- RbK2TiCl6 in R-3, rhombohedral: DFT (PBEsol) K_0 17 GPa
- Fe2Pd2Ni5 in C2/m, monoclinic: EAM (force field) K_0 148 GPa
- CaMgAgInSe4 in I-4, tetragonal: r2SCAN meta-GGA K_0 45 GPa
- Ca3Hg2As2P2 in Cm, monoclinic: PET-OMAD-S (machine-learned potential) K_0 52 GPa
- AgLaO2 in R-3m, rhombohedral: DFT (PBEsol) K_0 102 GPa
- Nb2Pt2Ag3Pd5 in Cm, monoclinic: DFT (PBEsol) K_0 196 GPa
- AuRhGeSe4 in Imma, orthorhombic: MACE-MPA-0 (machine-learned potential) K_0 72 GPa
- Sr3CaCu2Sb2 in P-4m2, tetragonal: r2SCAN meta-GGA K_0 39 GPa
- AgZnVO4 in I-4: DFT (PBEsol) K_0 64 GPa
- MnCu3O4 in Fmmm, orthorhombic: SevenNet-l3i5 (machine-learned potential) K_0 129 GPa
- RbAgO2 in Cmcm: DFT (PBEsol) K_0 31 GPa
- Ag7CuAu in Cm, monoclinic: r2SCAN meta-GGA K_0 111 GPa
- Mg6IrZn in I4/mmm, tetragonal: DFT (PBEsol) K_0 57 GPa
- V4W in R-3m, rhombohedral: PET-OMat-S (machine-learned potential) K_0 189 GPa
- La2OSe2 in Cmcm, orthorhombic: SevenNet-l3i5+D3(BJ) (machine-learned potential) K_0 73 GPa
- Mg6TeSe5 in C2/m, monoclinic: r2SCAN meta-GGA K_0 62 GPa